[LDA] WMo2AlN4 (space group Cm), +1.5% biaxial strain in the (001) plane: average DOS within approximately ±0.2 eV of the Fermi level = 0.373 states/eV per atom
[revPBE] TiZr2TaSi4 (space group No. 25): average DOS within approximately ±0.2 eV of the Fermi level = 0.434 states/eV per atom
[SCAN] Ti4C3N (space group No. 166), on the lattice of Hf4C3N: average DOS within approximately ±0.2 eV of the Fermi level = 0.223 states/eV per atom
[RPBE] PtPdSi2 (space group No. 26), -3% biaxial strain in the (001) plane (remark: doubtful: the k-mesh, or the interpolation on it, may be too coarse): average DOS within approximately ±0.2 eV of the Fermi level = 0.260 states/eV per atom
[r2SCAN] rhombohedral bismuth (space group No. 166), +4.5% shear strain between [0001] and [11-20] (remark: doubtful: the average over energy may be far from the value at the Fermi level itself, and can even change the other way): average DOS within approximately ±0.2 eV of the Fermi level = 0.071 states/eV per atom
[r²SCAN+rVV10] LiCNi3 (space group Pm-3m), on the lattice of MgCNi3: average DOS within approximately ±0.2 eV of the Fermi level = 0.607 states/eV per atom, spin polarisation of the electronic states near the Fermi level = 42.66 %, largest single-site spin moment (m_max) = 0.293 Bohr magnetons
[PBEsol+D3(BJ)] CdGeSe3, sheet: average DOS within approximately ±0.2 eV of the Fermi level = 0.428 states/eV per atom
[r2SCAN] L12 LuGa3: average DOS within approximately ±0.2 eV of the Fermi level = 0.359 states/eV per atom, mean Fermi velocity ⟨v_F⟩ = 8.241 10⁵ m/s, Hill-averaged shear modulus G_H = 45.72 GPa, Young's modulus E in the Hill approximation = 115.1 GPa, C11 = 142.3 GPa, C12 = 47.97 GPa